formula	case	functional	remark	lowest-energy charge state throughout the 4H-SiC gap [e]
regular O atom (as a self-trapping site) near the interface of SiO2 on the polar faces of 4H-SiC (model 3)	1.1 Å into the amorphous SiO₂ from interface 1, the Si face (0001) of 4H-SiC against SiO₂, site bonded to 2 Si	HSE06	one site in one model; shallow levels aren't counted	0.00